Relaxed structures from a DFT study of these cases:
- Hf(NO3)4 adsorbed on a full inhibitor layer of acetylacetone (enol) (bound by Hacac + OH* → C5H7O2* + H2O; 3.3 per nm²) on amorphous HfO2 with 6.7 OH per nm²
- the reaction [C5H7O2]* + Hf(NO3)4 → NO3* + [C5H7O2]Hf(NO3)3* at a full inhibitor layer of acetylacetone (enol) (bound by Hacac + OH* → C5H7O2* + H2O; 3.3 per nm²) on amorphous HfO2 with 6.7 OH per nm²
- the reaction O-H* + Hf(NO3)4 → O-Hf(NO3)3* + HNO3 at a full inhibitor layer of acetylacetone (enol) (bound by Hacac + OH* → C5H7O2* + H2O; 3.3 per nm²) on amorphous HfO2 with 6.7 OH per nm²
- Hf(NO3)4 adsorbed on a full inhibitor layer of acetylacetone (enol) (bound by Hacac + OH* → C5H7O2* + H2O; 3.3 per nm²), less one molecule per cell, on amorphous HfO2 with 6.7 OH per nm²
- the reaction O-H* + Hf(NO3)4 → O-Hf(NO3)3* + HNO3 at a full inhibitor layer of acetylacetone (enol) (bound by Hacac + OH* → C5H7O2* + H2O; 3.3 per nm²), less one molecule per cell, on amorphous HfO2 with 6.7 OH per nm²
- the reaction Hf(NO3)4 → Hf(NO3)3* + NO3* at a full inhibitor layer of acetylacetone (enol) (bound by Hacac + OH* → C5H7O2* + H2O; 3.3 per nm²), less one molecule per cell, on amorphous HfO2 with 6.7 OH per nm²
- the reaction [C5H7O2]* + Hf(NO3)4 → NO3* + [C5H7O2]Hf(NO3)3* at a full inhibitor layer of acetylacetone (enol) (bound by Hacac + OH* → C5H7O2* + H2O; 3.3 per nm²), less one molecule per cell, on amorphous HfO2 with 6.7 OH per nm²

They can include metastable forms and reference structures, such as a clean host or a free molecule. Learned potentials proposed many of the starting structures, and made any amorphous part.

A slab (C20H38Hf29N4O79), relaxed in r2SCAN+rVV10 with the first 49 atoms held:
170
Lattice="11.0452 0 0 -0.3012 10.8186 0 0 0 32.5" pbc="T T F"
H 3.936 6.808 6
O 4.147 7.473 6.655
H 0.503 1.544 7.021
H 2.618 3.776 7.005
O 1.034 0.885 7.479
O 1.971 3.436 7.627
H 6.892 8.544 7.691
O 1.544 9.102 7.869
O 9.528 8.735 8.066
Hf 3.057 7.979 8.209
H 4.377 10.627 8.22
O 2.018 6.307 8.3
O 4.565 9.685 8.312
O 6.901 8.257 8.61
Hf -0.088 9.996 8.559
O 10.165 4.413 8.75
Hf 2.333 1.742 8.914
O 4.261 1.958 8.916
Hf 1.026 4.792 8.981
H 6.879 6.044 8.958
O 9.872 0.572 9.287
O 6.962 5.309 9.578
O 7.571 2.533 9.751
Hf 8.725 8.243 9.782
O 1.72 0.124 9.932
Hf 5.617 9.168 10.042
O 1.548 3.061 10.13
Hf 8.717 4.309 10.109
O 3.958 7.954 10.117
Hf 5.618 2.347 10.356
O 9.403 6.454 10.389
O 10.53 9.066 10.431
O 5.564 0.263 10.567
Hf 8.797 1.012 10.78
O 7.66 9.826 10.836
O 0.983 5.385 10.872
O 5.046 4.194 10.951
O 6.887 7.56 10.973
O 9.74 2.813 11.216
Hf 6.206 5.764 11.69
O 1.466 8.172 11.661
Hf 0.733 10.249 11.7
Hf -0.152 6.857 11.828
Hf 0.517 3.438 11.92
O 7.726 4.499 11.956
O 4.279 2.079 12.061
O 6.846 1.814 12.203
Hf 3.387 7.977 12.179
O 5.192 9.052 12.168
O 9.999 0.182 12.231
O 1.023 1.499 12.361
O 4.181 6.153 12.367
O 10.279 5.047 12.578
O 2.798 10.193 12.608
Hf 5.178 0.314 12.69
Hf 4.038 3.957 12.79
O 9.4 8.116 12.773
Hf 7.345 8.691 12.788
O 2.045 4.133 13.15
O 6.779 6.865 13.5
Hf 7.407 3.179 13.603
O 5.778 4.335 13.605
O 6.667 10.45 13.584
O 0.443 9.907 13.707
O 0.405 6.862 13.893
Hf 10.739 1.07 13.967
O -0.065 3.15 14.159
O 8.823 1.755 14.276
O 3.008 8.117 14.276
O 4.386 0.212 14.644
O 3.785 2.815 14.572
Hf 10.246 5.129 14.555
O 8.282 4.752 14.729
Hf 10.111 8.595 14.694
Hf 2.227 10.125 14.705
O 7.938 8.696 14.87
Hf 1.865 3.336 15.035
O 1.507 1.234 15.082
O 6.504 1.875 15.14
Hf 7.91 0.201 15.274
O 3.222 5.31 15.307
H 4.963 6.683 15.254
O 9.619 10.501 15.32
Hf 7.503 6.638 15.443
Hf 1.841 6.86 15.373
O 9.567 6.812 15.576
O 0.777 4.981 15.823
O 0.951 8.659 15.842
Hf 4.716 1.765 15.973
O 5.461 6.497 16.068
O 6.119 10.342 16.636
H 6.369 3.989 16.738
O 5.433 3.705 16.773
O 3.163 0.183 16.852
O 2.975 3.132 16.897
Hf 4.058 5.146 17.083
O 7.529 5.178 17.107
O 8.584 0.993 17.275
O 2.75 6.867 17.294
O 7.873 7.796 17.331
H 0.487 0.326 17.352
H 0.823 9.571 17.668
H 2.573 2.948 17.755
H 4.139 9.307 17.783
C 6.123 10.021 17.879
C 2.515 0.319 17.959
H 5.371 8.076 17.96
C 0.839 10.596 18.042
O 5.104 1.563 18.144
H 2.547 7.418 18.051
C 8.68 7.467 18.25
H 9.578 9.392 18.175
C 8.07 5.126 18.254
C 5.067 9.07 18.298
H 8.026 3.017 18.383
C 8.356 0.591 18.455
O 5.21 5.94 18.806
C 8.81 6.179 18.774
C 9.533 8.543 18.85
C 7.039 10.513 18.798
O 2.915 4.584 18.897
C 7.844 3.875 19.027
H 10.535 8.151 19.025
C 3.058 0.93 19.091
H 0.447 10.666 19.055
C 4.366 1.436 19.154
H 9.948 1.841 19.178
H 6.786 3.834 19.303
H 4.92 9.063 19.376
C 9.258 1.089 19.556
H 9.402 6.033 19.669
H 9.124 8.874 19.808
H 6.944 10.21 19.834
H 8.458 3.828 19.925
O 2.53 8.531 19.924
H 9.825 0.25 19.959
H 2.468 0.913 19.999
C 5.006 6.142 20.038
C 2.881 4.918 20.12
H 6.588 7.568 20.181
H 8.677 1.499 20.383
H 5.98 1.562 20.527
C 4.935 1.87 20.474
H 4.914 2.964 20.522
H 0.798 4.728 20.471
C 3.854 5.717 20.726
H 1.727 3.276 20.8
C 6.101 6.824 20.809
C 1.732 4.364 20.909
N 1.886 8.408 20.908
O 0.883 7.6 21.027
H 6.862 6.081 21.067
H 4.377 1.473 21.322
H 5.732 7.272 21.732
H 3.775 5.92 21.787
H 1.774 4.628 21.962
O 2.107 9.076 22.004
O 10.175 9.758 22.074
O 9.791 6.911 22.466
O 10.385 0.987 22.856
N 10.491 10.696 22.921
Hf 0.375 8.242 23.038
N 9.142 7.054 23.576
O 1.36 6.399 23.678
O 8.11 6.526 23.814
O 0.254 10.271 23.834
O 9.757 7.849 24.402
N 1.913 6.943 24.724
O 1.627 8.202 24.821
O 2.594 6.354 25.49

A slab (C20H38Hf29N4O79), relaxed in r2SCAN+rVV10 with the first 49 atoms held:
170
Lattice="11.0452 0 0 -0.3012 10.8186 0 0 0 32.5" pbc="T T F"
H 3.936 6.808 6
O 4.147 7.473 6.655
H 0.503 1.544 7.021
H 2.618 3.776 7.005
O 1.034 0.885 7.479
O 1.971 3.436 7.627
H 6.892 8.544 7.691
O 1.544 9.102 7.869
O 9.528 8.735 8.066
Hf 3.057 7.979 8.209
H 4.377 10.627 8.22
O 2.018 6.307 8.3
O 4.565 9.685 8.312
O 6.901 8.257 8.61
Hf -0.088 9.996 8.559
O 10.165 4.413 8.75
Hf 2.333 1.742 8.914
O 4.261 1.958 8.916
Hf 1.026 4.792 8.981
H 6.879 6.044 8.958
O 9.872 0.572 9.287
O 6.962 5.309 9.578
O 7.571 2.533 9.751
Hf 8.725 8.243 9.782
O 1.72 0.124 9.932
Hf 5.617 9.168 10.042
O 1.548 3.061 10.13
Hf 8.717 4.309 10.109
O 3.958 7.954 10.117
Hf 5.618 2.347 10.356
O 9.403 6.454 10.389
O 10.53 9.066 10.431
O 5.564 0.263 10.567
Hf 8.797 1.012 10.78
O 7.66 9.826 10.836
O 0.983 5.385 10.872
O 5.046 4.194 10.951
O 6.887 7.56 10.973
O 9.74 2.813 11.216
Hf 6.206 5.764 11.69
O 1.466 8.172 11.661
Hf 0.733 10.249 11.7
Hf -0.152 6.857 11.828
Hf 0.517 3.438 11.92
O 7.726 4.499 11.956
O 4.279 2.079 12.061
O 6.846 1.814 12.203
Hf 3.387 7.977 12.179
O 5.192 9.052 12.168
O 9.991 0.181 12.235
O 1.019 1.499 12.36
O 4.182 6.153 12.37
O 10.28 5.049 12.578
O 2.797 10.194 12.607
Hf 5.178 0.314 12.69
Hf 4.038 3.957 12.792
O 9.399 8.114 12.771
Hf 7.345 8.695 12.786
O 2.045 4.134 13.148
O 6.775 6.867 13.494
Hf 7.409 3.174 13.605
O 5.78 4.331 13.608
O 6.667 10.451 13.589
O 0.442 9.907 13.707
O 0.404 6.866 13.897
Hf 10.734 1.07 13.966
O -0.068 3.153 14.157
O 8.821 1.753 14.295
O 3.005 8.12 14.276
O 4.386 0.215 14.639
O 3.785 2.816 14.573
Hf 10.246 5.133 14.554
O 8.282 4.751 14.723
Hf 10.109 8.595 14.69
Hf 2.228 10.132 14.702
O 7.939 8.696 14.864
Hf 1.864 3.34 15.033
O 1.504 1.238 15.076
O 6.511 1.864 15.151
H 4.958 6.634 15.228
Hf 7.904 0.191 15.288
O 3.217 5.31 15.304
O 9.618 10.5 15.322
Hf 7.49 6.631 15.432
Hf 1.843 6.862 15.377
O 9.559 6.814 15.577
O 0.772 4.982 15.826
O 0.955 8.665 15.851
Hf 4.718 1.768 15.976
O 5.455 6.479 16.05
O 6.091 10.308 16.628
O 3.179 0.225 16.848
O 5.438 3.702 16.768
H 6.378 3.979 16.756
O 2.971 3.142 16.897
Hf 4.059 5.135 17.084
O 7.546 5.158 17.104
H 0.514 0.574 17.338
O 8.57 0.897 17.341
O 2.738 6.845 17.304
O 7.81 7.775 17.315
H 0.753 9.765 17.538
H 4.066 9.277 17.689
H 2.579 2.963 17.762
C 2.524 0.395 17.95
H 5.274 8.031 17.924
H 9.575 9.412 17.877
C 6.059 9.959 17.862
C 0.82 10.755 17.992
O 5.141 1.565 18.14
H 2.528 7.387 18.066
C 8.722 7.474 18.142
H 8.669 3.073 18.247
C 8.184 5.116 18.201
C 4.968 9.029 18.244
H 10.704 8.144 18.393
C 8.309 0.471 18.505
C 9.696 8.545 18.521
C 8.893 6.204 18.695
O 5.236 5.912 18.779
C 6.977 10.399 18.81
C 8.188 3.803 18.9
O 2.945 4.564 18.916
H 7.159 3.455 19.031
H 0.418 10.774 19.002
C 3.081 0.977 19.088
C 4.398 1.459 19.152
H 9.978 1.586 19.292
H 4.775 9.027 19.317
H 9.601 6.061 19.5
C 9.182 0.938 19.649
H 9.57 8.849 19.562
O 2.022 8.553 19.818
H 6.86 10.071 19.835
H 8.7 3.847 19.861
H 2.483 0.975 19.99
C 5.041 6.145 20.008
H 9.627 0.072 20.145
C 2.932 4.909 20.138
H 6.595 7.604 20.121
H 8.588 1.467 20.397
H 5.124 2.981 20.439
C 4.978 1.897 20.464
H 0.877 4.495 20.496
H 5.963 1.439 20.583
C 3.891 5.746 20.713
C 6.153 6.83 20.747
N 1.275 8.32 20.705
O 0.611 7.219 20.829
H 6.947 6.1 20.931
H 1.98 3.217 20.974
C 1.842 4.301 20.969
H 4.344 1.642 21.313
H 5.822 7.244 21.7
O 1.035 9.147 21.683
H 3.821 5.97 21.769
O 8.917 8.303 21.776
H 1.839 4.667 21.993
O 10.027 5.743 22.35
N 8.72 9.344 22.531
O 7.764 10.038 22.459
Hf 10.791 7.745 22.755
O 9.691 9.527 23.366
N 9.379 5.65 23.467
O 1.491 6.68 23.538
O 8.716 4.72 23.773
O 9.543 6.701 24.216
N 1.684 7.519 24.515
O 0.802 8.464 24.521
O 2.565 7.425 25.298

A slab (C20H38Hf29N4O79), relaxed in r2SCAN+rVV10 with the first 49 atoms held:
170
Lattice="11.0452 0 0 -0.3012 10.8186 0 0 0 32.5" pbc="T T F"
H 3.936 6.808 6
O 4.147 7.473 6.655
H 0.503 1.544 7.021
H 2.618 3.776 7.005
O 1.034 0.885 7.479
O 1.971 3.436 7.627
H 6.892 8.544 7.691
O 1.544 9.102 7.869
O 9.528 8.735 8.066
Hf 3.057 7.979 8.209
H 4.377 10.627 8.22
O 2.018 6.307 8.3
O 4.565 9.685 8.312
O 6.901 8.257 8.61
Hf -0.088 9.996 8.559
O 10.165 4.413 8.75
Hf 2.333 1.742 8.914
O 4.261 1.958 8.916
Hf 1.026 4.792 8.981
H 6.879 6.044 8.958
O 9.872 0.572 9.287
O 6.962 5.309 9.578
O 7.571 2.533 9.751
Hf 8.725 8.243 9.782
O 1.72 0.124 9.932
Hf 5.617 9.168 10.042
O 1.548 3.061 10.13
Hf 8.717 4.309 10.109
O 3.958 7.954 10.117
Hf 5.618 2.347 10.356
O 9.403 6.454 10.389
O 10.53 9.066 10.431
O 5.564 0.263 10.567
Hf 8.797 1.012 10.78
O 7.66 9.826 10.836
O 0.983 5.385 10.872
O 5.046 4.194 10.951
O 6.887 7.56 10.973
O 9.74 2.813 11.216
Hf 6.206 5.764 11.69
O 1.466 8.172 11.661
Hf 0.733 10.249 11.7
Hf -0.152 6.857 11.828
Hf 0.517 3.438 11.92
O 7.726 4.499 11.956
O 4.279 2.079 12.061
O 6.846 1.814 12.203
Hf 3.387 7.977 12.179
O 5.192 9.052 12.168
O 9.99 0.182 12.236
O 1.02 1.5 12.362
O 4.183 6.152 12.369
O 10.279 5.048 12.573
O 2.796 10.192 12.605
Hf 5.176 0.313 12.691
Hf 4.037 3.957 12.791
O 9.398 8.116 12.777
Hf 7.346 8.694 12.787
O 2.043 4.136 13.151
O 6.779 6.867 13.495
Hf 7.409 3.174 13.605
O 5.778 4.328 13.608
O 6.666 10.448 13.591
O 0.44 9.907 13.706
O 0.407 6.862 13.892
Hf 10.734 1.07 13.968
O -0.069 3.152 14.157
O 8.82 1.753 14.3
O 3.007 8.117 14.275
Hf 10.247 5.132 14.549
O 4.377 0.214 14.64
O 3.781 2.816 14.572
O 8.286 4.752 14.713
Hf 10.111 8.597 14.697
Hf 2.222 10.126 14.704
O 7.935 8.697 14.879
Hf 1.862 3.338 15.035
O 1.503 1.234 15.084
O 6.507 1.863 15.149
H 4.965 6.663 15.237
Hf 7.903 0.188 15.29
O 3.219 5.311 15.307
O 9.618 10.5 15.322
Hf 7.501 6.642 15.435
Hf 1.841 6.859 15.374
O 9.563 6.813 15.569
O 0.772 4.981 15.825
O 0.954 8.661 15.843
Hf 4.714 1.765 15.969
O 5.462 6.489 16.054
O 6.064 10.305 16.603
H 6.375 3.986 16.727
O 5.437 3.705 16.752
O 3.159 0.197 16.86
O 2.97 3.142 16.901
Hf 4.064 5.136 17.083
O 7.544 5.168 17.072
H 0.501 0.273 17.326
O 8.552 0.854 17.348
O 2.747 6.859 17.299
O 7.881 7.787 17.356
H 4.041 9.226 17.601
H 0.857 9.552 17.745
H 2.567 2.952 17.757
C 6.005 9.958 17.836
H 5.275 8.013 17.852
C 2.514 0.34 17.967
H 2.58 7.444 18.039
O 5.11 1.577 18.131
H 8.762 3.025 18.073
C 8.257 5.066 18.116
C 0.847 10.597 18.063
C 8.728 7.442 18.232
C 4.931 8.996 18.181
H 9.587 9.391 18.293
C 8.246 0.464 18.515
C 8.983 6.129 18.634
C 8.288 3.731 18.761
O 5.27 5.892 18.764
C 6.885 10.422 18.806
H 7.266 3.368 18.907
O 2.937 4.605 18.912
C 9.487 8.524 18.941
C 3.051 0.992 19.085
C 4.35 1.522 19.133
H 0.436 10.711 19.062
H 10.474 8.164 19.237
H 4.712 8.971 19.247
H 9.954 1.508 19.316
H 9.67 5.955 19.448
C 9.104 0.929 19.669
H 8.828 3.748 19.707
H 8.941 8.828 19.839
H 6.735 10.112 19.831
H 2.439 1.031 19.976
C 5.077 6.148 19.989
C 2.912 5.01 20.116
H 6.548 7.677 20.133
H 9.469 0.066 20.227
H 5.066 3.149 20.284
H 8.517 1.535 20.361
C 4.9 2.076 20.415
H 0.822 4.945 20.472
H 5.872 1.617 20.608
C 3.909 5.8 20.689
C 6.203 6.821 20.717
H 7.047 6.129 20.773
H 1.668 3.463 20.871
C 1.735 4.552 20.927
H 4.24 1.922 21.27
O 3.014 8.976 21.385
O 0.666 7.669 21.495
O 4.938 9.987 21.646
O 0.565 10.634 21.57
H 3.827 6.067 21.733
H 5.923 7.131 21.723
O 9.809 6.651 21.877
H 1.793 4.867 21.968
N 3.831 9.765 22
N 10.627 7.454 22.171
O -0.018 1.654 22.372
N 0.512 0.609 22.54
Hf 1.451 9.141 22.892
O 3.299 10.284 23.072
O 10.547 8.219 23.222
O 0.815 0.123 23.699
O 2.442 7.393 23.759
N 2.272 7.787 24.989
O 1.658 8.923 25.052
O 2.639 7.175 25.932

A slab (C20H38Hf29N4O79), relaxed in r2SCAN+rVV10 with the first 49 atoms held:
170
Lattice="11.0452 0 0 -0.3012 10.8186 0 0 0 32.5" pbc="T T F"
H 3.936 6.808 6
O 4.147 7.473 6.655
H 0.503 1.544 7.021
H 2.618 3.776 7.005
O 1.034 0.885 7.479
O 1.971 3.436 7.627
H 6.892 8.544 7.691
O 1.544 9.102 7.869
O 9.528 8.735 8.066
Hf 3.057 7.979 8.209
H 4.377 10.627 8.22
O 2.018 6.307 8.3
O 4.565 9.685 8.312
O 6.901 8.257 8.61
Hf -0.088 9.996 8.559
O 10.165 4.413 8.75
Hf 2.333 1.742 8.914
O 4.261 1.958 8.916
Hf 1.026 4.792 8.981
H 6.879 6.044 8.958
O 9.872 0.572 9.287
O 6.962 5.309 9.578
O 7.571 2.533 9.751
Hf 8.725 8.243 9.782
O 1.72 0.124 9.932
Hf 5.617 9.168 10.042
O 1.548 3.061 10.13
Hf 8.717 4.309 10.109
O 3.958 7.954 10.117
Hf 5.618 2.347 10.356
O 9.403 6.454 10.389
O 10.53 9.066 10.431
O 5.564 0.263 10.567
Hf 8.797 1.012 10.78
O 7.66 9.826 10.836
O 0.983 5.385 10.872
O 5.046 4.194 10.951
O 6.887 7.56 10.973
O 9.74 2.813 11.216
Hf 6.206 5.764 11.69
O 1.466 8.172 11.661
Hf 0.733 10.249 11.7
Hf -0.152 6.857 11.828
Hf 0.517 3.438 11.92
O 7.726 4.499 11.956
O 4.279 2.079 12.061
O 6.846 1.814 12.203
Hf 3.387 7.977 12.179
O 5.192 9.052 12.168
O 9.999 0.176 12.219
O 1.023 1.505 12.37
O 4.147 6.138 12.391
O 10.29 5.046 12.588
O 2.8 10.205 12.599
Hf 5.204 0.316 12.684
Hf 4.026 3.94 12.768
O 9.379 8.12 12.761
Hf 7.326 8.666 12.809
O 2.046 4.119 13.202
O 6.768 6.841 13.509
Hf 7.417 3.189 13.613
O 5.767 4.318 13.594
O 6.65 10.432 13.613
O 0.441 9.901 13.709
Hf 10.696 1.048 13.948
O 0.396 6.91 13.853
O -0.085 3.131 14.163
O 8.798 1.732 14.26
O 3.029 8.173 14.268
O 4.352 0.367 14.592
Hf 10.324 5.13 14.552
O 3.769 3.003 14.678
O 8.342 4.744 14.687
Hf 10.073 8.587 14.681
Hf 2.247 10.203 14.679
O 7.939 8.651 14.879
O 1.492 1.189 15.073
Hf 1.817 3.215 15.075
O 6.522 1.898 15.189
Hf 7.89 0.194 15.311
O 9.595 10.495 15.302
Hf 1.816 7.035 15.375
Hf 7.534 6.577 15.476
O 1.054 5.059 15.639
O 9.629 6.783 15.579
H 4.944 6.923 15.849
O 0.935 8.699 15.874
Hf 4.747 1.83 16.037
O 5.611 6.395 16.31
O 6.014 10.214 16.535
H 6.337 4.045 16.741
O 3.144 6.501 16.702
O 3.225 0.254 16.82
O 5.406 3.737 16.828
O 2.982 3.255 16.998
O 10.937 3.008 17.063
O 7.626 5.075 17.077
H 0.61 0.267 17.341
O 8.458 0.827 17.324
O 8.008 7.734 17.324
H 4.039 9.01 17.481
Hf 4.121 5.119 17.606
H 2.491 2.909 17.763
H 0.943 9.541 17.849
C 5.996 9.814 17.757
C 2.629 0.302 17.98
H 5.265 7.875 18.016
O 5.24 1.525 18.127
N 0.263 3.43 18.145
C 4.891 8.895 18.143
C 0.948 10.603 18.088
H 8.521 2.981 18.321
C 8.073 5.03 18.276
C 8.7 7.382 18.327
H 9.638 9.301 18.361
C 8.231 0.32 18.469
O -0.048 4.522 18.631
C 6.935 10.191 18.706
O 1.081 2.713 18.873
H 6.946 3.365 18.947
C 7.986 3.704 18.939
C 8.665 6.11 18.902
C 9.623 8.386 18.944
O 2.56 5.14 18.963
H 10.63 7.963 18.983
C 3.253 0.783 19.126
H 2.292 6.594 19.057
O 2.058 7.617 19.138
H 0.557 10.756 19.09
C 4.574 1.239 19.168
H 4.591 9.035 19.181
H 9.948 1.307 19.282
O 5.196 5.538 19.337
C 9.058 0.787 19.63
H 6.848 9.784 19.704
H 9.189 5.949 19.833
H 6.608 7.564 19.775
H 8.393 3.72 19.948
H 9.341 8.6 19.978
H 2.714 0.687 20.056
H 8.479 1.468 20.256
H 9.047 10.77 20.264
Hf 1.624 4.218 20.405
N 2.375 7.991 20.396
C 5.266 1.357 20.489
C 5.581 5.839 20.51
H 6.013 0.564 20.551
H 5.802 2.305 20.558
C 6.275 7.147 20.717
O 2.002 9.085 20.73
O 0.461 6.008 20.918
O 3.518 3.754 21.034
O 3.018 7.199 21.076
O 10.651 3.421 21.163
H 5.555 7.824 21.191
H 4.568 1.255 21.314
H 7.12 7.039 21.397
O 1.371 2.262 21.548
N 0.103 2.37 21.711
C 5.387 5.048 21.661
C 4.402 4.103 21.902
N 0.725 5.981 22.187
O 10.489 1.574 22.317
O 1.529 5.032 22.5
H 5.975 5.339 22.521
O 0.264 6.756 22.963
H 3.929 2.466 23.181
C 4.279 3.495 23.263
H 5.209 3.542 23.824
H 3.51 4.046 23.812

A slab (C20H37Hf29N3O76), relaxed in r2SCAN+rVV10 with the first 49 atoms held:
165
Lattice="11.0452 0 0 -0.3012 10.8186 0 0 0 32.5" pbc="T T F"
H 3.936 6.808 6
O 4.147 7.473 6.655
H 0.503 1.544 7.021
H 2.618 3.776 7.005
O 1.034 0.885 7.479
O 1.971 3.436 7.627
H 6.892 8.544 7.691
O 1.544 9.102 7.869
O 9.528 8.735 8.066
Hf 3.057 7.979 8.209
H 4.377 10.627 8.22
O 2.018 6.307 8.3
O 4.565 9.685 8.312
O 6.901 8.257 8.61
Hf -0.088 9.996 8.559
O 10.165 4.413 8.75
Hf 2.333 1.742 8.914
O 4.261 1.958 8.916
Hf 1.026 4.792 8.981
H 6.879 6.044 8.958
O 9.872 0.572 9.287
O 6.962 5.309 9.578
O 7.571 2.533 9.751
Hf 8.725 8.243 9.782
O 1.72 0.124 9.932
Hf 5.617 9.168 10.042
O 1.548 3.061 10.13
Hf 8.717 4.309 10.109
O 3.958 7.954 10.117
Hf 5.618 2.347 10.356
O 9.403 6.454 10.389
O 10.53 9.066 10.431
O 5.564 0.263 10.567
Hf 8.797 1.012 10.78
O 7.66 9.826 10.836
O 0.983 5.385 10.872
O 5.046 4.194 10.951
O 6.887 7.56 10.973
O 9.74 2.813 11.216
Hf 6.206 5.764 11.69
O 1.466 8.172 11.661
Hf 0.733 10.249 11.7
Hf -0.152 6.857 11.828
Hf 0.517 3.438 11.92
O 7.726 4.499 11.956
O 4.279 2.079 12.061
O 6.846 1.814 12.203
Hf 3.387 7.977 12.179
O 5.192 9.052 12.168
O 9.996 0.175 12.222
O 1.021 1.503 12.371
O 4.148 6.139 12.39
O 10.291 5.047 12.59
O 2.799 10.204 12.601
Hf 5.204 0.318 12.687
Hf 4.024 3.942 12.766
O 9.379 8.12 12.758
Hf 7.328 8.67 12.805
O 2.044 4.115 13.197
O 6.771 6.843 13.501
Hf 7.417 3.191 13.613
O 5.767 4.318 13.593
O 6.649 10.432 13.617
O 0.439 9.899 13.707
O 0.394 6.915 13.855
Hf 10.694 1.046 13.951
O -0.086 3.129 14.165
O 8.797 1.731 14.265
O 3.03 8.169 14.268
O 4.348 0.364 14.6
Hf 10.329 5.133 14.554
O 3.765 3 14.666
O 8.346 4.746 14.687
Hf 10.075 8.587 14.678
Hf 2.244 10.198 14.676
O 7.941 8.652 14.872
O 1.493 1.179 15.078
Hf 1.815 3.208 15.077
O 6.521 1.896 15.188
Hf 7.887 0.195 15.316
O 9.594 10.494 15.307
Hf 1.82 7.036 15.386
Hf 7.536 6.585 15.463
O 1.068 5.06 15.628
O 9.633 6.786 15.583
H 4.951 6.963 15.819
O 0.939 8.707 15.877
Hf 4.74 1.84 16.032
O 5.613 6.43 16.281
O 6.009 10.214 16.54
H 6.346 4.045 16.713
O 3.135 6.538 16.731
O 5.413 3.749 16.791
O 3.235 0.266 16.855
O 2.986 3.234 16.974
O -0.067 2.97 17.076
O 7.624 5.098 17.076
O 8.45 0.815 17.341
O 7.989 7.754 17.313
H 0.633 0.165 17.418
H 4.044 8.971 17.432
Hf 4.147 5.144 17.588
H 2.543 2.932 17.781
C 5.972 9.821 17.764
H 1.043 9.475 17.914
C 2.661 0.302 18.02
H 5.275 7.874 18.02
O 5.243 1.567 18.129
N 0.282 3.462 18.14
C 4.873 8.884 18.128
C 1.006 10.537 18.157
H 8.619 3.026 18.347
C 8.088 5.054 18.266
C 8.698 7.41 18.307
H 9.619 9.337 18.309
C 8.203 0.326 18.489
O 0.053 4.628 18.488
C 6.891 10.212 18.727
H 6.996 3.343 18.875
C 8.017 3.728 18.93
O 2.705 4.982 18.949
C 8.687 6.138 18.883
H 10.624 8.008 18.941
C 9.618 8.429 18.903
O 0.972 2.753 18.989
C 3.277 0.818 19.158
C 4.588 1.309 19.182
H 4.529 9.023 19.152
H 0.616 10.684 19.161
H 9.962 1.238 19.308
O 5.249 5.521 19.334
C 9.03 0.794 19.653
H 6.784 9.819 19.728
H 9.222 5.979 19.809
H 6.601 7.56 19.768
H 9.345 8.656 19.937
H 8.366 3.764 19.959
H 2.742 0.734 20.094
H 8.479 1.542 20.224
H 8.943 10.792 20.336
Hf 1.601 4.407 20.362
H 6.122 0.806 20.537
C 5.287 1.507 20.489
H 5.711 2.512 20.537
C 5.509 5.881 20.524
O 0.774 6.461 20.477
C 6.242 7.178 20.715
O 3.379 3.726 21.204
O 10.52 4.079 21.153
H 5.559 7.9 21.176
H 4.622 1.344 21.333
H 7.08 7.047 21.399
C 5.2 5.181 21.708
N 1.191 6.703 21.668
O 0.985 2.673 21.754
N 10.796 3.004 21.806
C 4.268 4.188 22.003
O 1.804 5.7 22.193
O 1.039 7.751 22.22
O 9.965 2.377 22.403
H 5.737 5.548 22.574
H 4.13 2.552 23.353
C 4.222 3.638 23.396
H 3.312 4.009 23.878
H 5.084 3.92 23.996
